Calculated properties

bare a-Al2O3 surface, surface Al atom (bonded to 3 O, and to F of the adsorbate; 0.2 Å below the adsorbate-free surface's top heavy atom) beside intact adsorbed WF6, coverage = 0.90/nm2
functional: r2SCAN+rVV10
remark: one small patch, and a learned potential made the glass; partly dissociated, with a bond stretched by over 18%; at best metastable, as a reacted form is lower
distance from Al to its nearest bonded O neighbour: 1.67 Å
largest bonded Al–O distance: 1.79 Å
d(Al–F_ads): 1.75 Å